DFT results

Compound & Symmetry & Method & Remark & Energy of formation [eV per atom] \\
\hline
Ta4NbC5 & #12 & DFT (PBE) & - & -0.7 \\
Pd5AlI2 & #139 & SevenNet-l3i5 (machine-learned potential) & doubtful: it includes the strain energy of another functional's geometry & -0.4 \\
Sn3HfO8 & #47 & MACE-MPA-0 (machine-learned potential) & - & -2.3 \\
HfZr3N4 & Pm-3m & r2SCAN meta-GGA & - & -2.0 \\